compound	symmetry	system	method	result
Nb5V	C2/m	(100) surface, 19.4 Å film	HSE06	work function φ 3.7 eV
NaSrAs	F-43m	-	MACE-MPA-0 (machine-learned potential)	softest optical mode frequency at q = 0 (negative if unstable) 140.4 1/cm